Calculated properties

crystal; system; theory; remark; result
EtCp* + O* → cyclo[C(CHCH₃)CHCHCHCH]* + OH* on Rh(211); -; harmonic transition-state theory on rev-vdW-DF2; this method missed its lab check on barriers; "base-10 logarithm of the per-site forward rate constant in s⁻¹ at 200 °C and unit coverages 2.2; base-10 logarithm of the per-site forward rate constant in s⁻¹ at 300 °C and unit coverages 4.0; base-10 logarithm of the per-site forward rate constant in s⁻¹ at 400 °C and unit coverages 5.3; log10(k_rev/s⁻¹) at 300 °C, per site at unit coverages -0.2"
a Si dangling bond (backed by three O) with B in place of the Si near the interface of SiO2 on the polar faces of 4H-SiC; 4.6 Å into the amorphous SiO2 from interface 1, the Si face, (0001), of 4H-SiC against SiO2; DFT-r2SCAN; "one site in one model; shallow levels aren't counted"; energetically favoured defect charge q throughout the energy gap of 4H-SiC 0.00 e